Computed values

Formula; Space group; Method; Result
rhombohedral Cs2 Li1 Np3 O12; R3̄m, No. 166; r²SCAN+SOC; "magnitude of the valence-band spin splitting 0.00 meV; α (VB spin splitting) 0.00 eV Å; spin splitting ΔCB 0.00 meV; coefficient α of the linear-in-k spin splitting in the conduction band 0.00 eV Å"
Co2RuGaC; P4/mmm; r2SCAN; "ε2 at 3 eV excluding the intraband (Drude) term 13; ε2 at 5 eV excluding the intraband (Drude) term 13"
rhombohedral B1 Ba2 Pt6 Sb1; R3̄m, No. 166; r2SCAN; "R(450 nm) 48 %; R(550 nm) 56 %; R(633 nm) 57 %; R(650 nm) 57 %"
triclinic C₁₄H₁₃N₃OS; P1̄, No. 2; r²SCAN+rVV10; "number of electrons in occupied 2p states per C atom 2.7; occupied C 2p band center relative to the valence band maximum -5.17 eV; number of electrons in occupied 1s states per H atom 0.7; occupied H 1s band center relative to the valence band maximum -6.19 eV; number of electrons in occupied 2p states per O atom 4.6; occupied O 2p band center relative to the valence band maximum -3.69 eV"